As$_{2}$S$_{3}$ (P6$_{3}$), temperature: 600, bands: hse06, doping: 21 by Boltzmann transport with scattering in proportion to the density of states (r²SCAN's bands fitted to HSE06's, with spin-orbit coupling) → Seebeck coefficient α with DOS-proportional scattering at an n-type doping level of 10²¹ cm⁻³ and 600 K -120 μV K⁻¹